SrAg2PbCl6 [R-3] (at 4.5 GPa) was studied in PBEsol, where its volume equals 24 Å³ per atom.
Within PET-OMat-S (machine-learned potential), orthorhombic Bi₃Eu₂ [No. 71] is found to have a shear modulus (Hill average) of 20.72 GPa, a Young's modulus (Hill average) of 52.44 GPa, a Poisson's ratio (Hill average) of 0.265, a longitudinal speed of sound in a polycrystal of 2.687 km/s, a transverse speed of sound in a polycrystal of 1.519 km/s and an elastic Debye temperature of 154.6 K.